Calculated properties

Calculations on monoclinic CoFeSe4 (space group P2_1/c, monoclinic) with DFT (r2SCAN) yield a field gradient Vzz (Co) of -2.74 ×10²¹ V/m², a field gradient's asymmetry (Co) of 0.29, a quadrupole coupling size (Co) of 27.9 MHz, a highest NQR line (Co) of 5.92 MHz, a field gradient Vzz (Fe) of -3.03 ×10²¹ V/m² and a field gradient's asymmetry (Fe) of 0.46.